DFT results

compound	symmetry	case	method	result
ordered Hf0.25Zr0.75S2	P1, triclinic	-2.4% [100] uniaxial strain, lateral dimensions fixed	CHGNet 0.3.0 (machine-learned potential)	energy difference ΔE with respect to the unstrained lattice 2.847 meV/atom; uniaxial stress (tension positive) -1.793 GPa
AlGaB3N5	R3m, rhombohedral	ε_biax = +1.5% in the (11-20) plane, all other strains zero	PET-OMat-S (machine-learned potential)	energy difference ΔE with respect to the unstrained lattice 6.968 meV/atom; direction-averaged in-plane stress σip (positive for tension) 9.123 GPa
Bi2SbAsSe3Te3	-	two-dimensional crystal, strained -1% along both in-plane axes	PBEsol	energy difference ΔE with respect to the unstrained lattice 1.544 meV/atom; average in-plane stress σ2D (+ tensile, − compressive) -0.868 N/m
dipotassium sodium hexafluoroaluminate (K2NaAlF6)	Fm-3m, cubic	(110) plane strained biaxially by +2%	PET-OMat-S (machine-learned potential)	energy difference ΔE with respect to the unstrained lattice 2.944 meV/atom; direction-averaged in-plane stress σip (positive for tension) 1.603 GPa